First-principles data

- MnAlPb in I4mm: BEEF-vdW (remark: doubtful: it relaxed to a cell whose proportions differ from the given one's by over 8%) frequency of the lowest Γ-point optical mode (negative values denote imaginary frequencies) 56.82 cm⁻¹
- Pb2SeTe in R-3m, +1.5% biaxial strain in the (0001) plane: CHGNet 0.3.0 (machine-learned potential) frequency of the lowest Γ-point optical mode (negative values denote imaginary frequencies) 11.62 cm⁻¹
- LuTaP2 in P63/mmc, No. 194: HSE frequency of the lowest Γ-point optical mode (negative values denote imaginary frequencies) 72.67 cm⁻¹
- YAgSe2 in P2/m, No. 10: r²SCAN frequency of the lowest Γ-point optical mode (negative values denote imaginary frequencies) 48.13 cm⁻¹, direction-averaged optical dielectric constant 6.971, directionally averaged long-wavelength refractive index 2.640
- V5Ni in P2/m, +0.5% biaxial strain in the (001) plane: MEAM (force field) frequency of the lowest Γ-point optical mode (negative values denote imaginary frequencies) 118.2 cm⁻¹
- CsRbAuF6 in Cm, No. 8, +1% biaxial strain in the (010) plane: GGA-PBEsol frequency of the lowest Γ-point optical mode (negative values denote imaginary frequencies) 50.76 cm⁻¹
- BaRu2S4O2 in C2: GGA-PBEsol frequency of the lowest Γ-point optical mode (negative values denote imaginary frequencies) 65.85 cm⁻¹
- CdHgTeSe in Cm: PET-MAD-S 1.6 (machine-learned potential) frequency of the lowest Γ-point optical mode (negative values denote imaginary frequencies) 18.17 cm⁻¹
- LaAuS2 in Pmma, No. 51: r²SCAN frequency of the lowest Γ-point optical mode (negative values denote imaginary frequencies) 29.87 cm⁻¹
- CaAlSiN3 in P21, No. 4: r²SCAN frequency of the lowest Γ-point optical mode (negative values denote imaginary frequencies) 183.2 cm⁻¹
- Ba2SrNSb in P4/mmm, No. 123, on the lattice of Ba2SrNBi: r²SCAN frequency of the lowest Γ-point optical mode (negative values denote imaginary frequencies) -37.86 cm⁻¹
- B2 PdCu, -1.5% biaxial strain in the (111) plane: HSE frequency of the lowest Γ-point optical mode (negative values denote imaginary frequencies) 201.1 cm⁻¹
- NaBa2SbO in P4/mmm, No. 123: GGA-PBEsol frequency of the lowest Γ-point optical mode (negative values denote imaginary frequencies) 51.92 cm⁻¹
- BP in P-6m2: r2SCAN+rVV10 frequency of the lowest Γ-point optical mode (negative values denote imaginary frequencies) 40.51 cm⁻¹
- CaFe2S4 in I4/m, No. 87: r²SCAN frequency of the lowest Γ-point optical mode (negative values denote imaginary frequencies) -87.60 cm⁻¹
- NbW3 in Immm, No. 71, at 2 GPa: SevenNet-0 (machine-learned potential) frequency of the lowest Γ-point optical mode (negative values denote imaginary frequencies) 79.89 cm⁻¹
- BaPdF6 in Fm-3m, No. 225: GGA-PBEsol frequency of the lowest Γ-point optical mode (negative values denote imaginary frequencies) -35.02 cm⁻¹, direction-averaged optical dielectric constant 2.355, directionally averaged long-wavelength refractive index 1.535, birefringence Δn (ne − no) 0.000
- AgIn5 in P4/mmm, No. 123: PET-OMAD-S (machine-learned potential) frequency of the lowest Γ-point optical mode (negative values denote imaginary frequencies) 17.32 cm⁻¹
- Sr4CaTe5 in I4/mmm, No. 139: PET-OMat-S (machine-learned potential) frequency of the lowest Γ-point optical mode (negative values denote imaginary frequencies) 30.72 cm⁻¹
- In3GaP2Sb2 in C2, No. 5, +3% biaxial strain in the (100) plane: GGA-PBEsol frequency of the lowest Γ-point optical mode (negative values denote imaginary frequencies) 50.93 cm⁻¹
- BeMg3S2Se2 in R3m, No. 160: r²SCAN frequency of the lowest Γ-point optical mode (negative values denote imaginary frequencies) 45.93 cm⁻¹, direction-averaged optical dielectric constant 4.311, directionally averaged long-wavelength refractive index 2.076, birefringence Δn (ne − no) -0.029
- Hg3S2Se in Imm2: PET-MAD-S 1.6 (machine-learned potential) frequency of the lowest Γ-point optical mode (negative values denote imaginary frequencies) 22.36 cm⁻¹
- Sr2RuAlO6 in Fm-3m, No. 225, +1.5% biaxial strain in the (001) plane: HSE12s (remark: not the ground state) frequency of the lowest Γ-point optical mode (negative values denote imaginary frequencies) 30.09 cm⁻¹
- Fr2NbSeCl5 in I4mm, No. 107, -1.5% uniaxial strain along [001]: GGA-PBEsol frequency of the lowest Γ-point optical mode (negative values denote imaginary frequencies) 34.01 cm⁻¹, direction-averaged optical dielectric constant 3.653, directionally averaged long-wavelength refractive index 1.911, birefringence Δn (ne − no) 0.095